DFT results

Q: What does r²SCAN+rVV10 give for a free-standing (-111) film of 5 cation layers cut from monoclinic (P21/c) ZrO2 (with 4 × (O replaced by NH) on each face per 44 Å² cell) (remark: not checked against measurements)?
A: The change from the bulk in the spacing between cation layers 2 and 3 (counted from the surface, mean of both faces) is 0.3 %.